Computed values

r²SCAN+rVV10 predicts that monoclinic Pb2NbO8Se2Cl (P2_1, no. 4) has a cell length a of 8.462 angstrom, a cell length b of 5.401 angstrom, a cell parameter along the c axis of 10.696 angstrom and an angle between the a and c axes of 111.62 °.

DFT-PBEsol predicts that scheelite-type MoCaO4 (I4_1/a, no. 88) has a cell length a of 5.204 angstrom and a cell parameter along the c axis of 11.304 angstrom. In experiments on MoCaO4 (I41/a), a = 5.226, c = 11.43 Å (scheelite, 298 K, X-ray diffraction).

LAK predicts that orthorhombic ThBa3Se7 (Imm2, no. 44) has a cell length a of 5.928 angstrom, a cell length b of 12.738 angstrom and a cell parameter along the c axis of 9.737 angstrom.

DFT (LDA) gives K2Mo2O7 (P-1) a cell length a of 6.801 angstrom, a cell length b of 7.075 angstrom, a cell parameter along the c axis of 7.342 angstrom, a unit cell angle ∠(b, c) of 83.18 °, an angle between the a and c axes of 66.51 ° and an interaxial angle gamma of 84.23 °.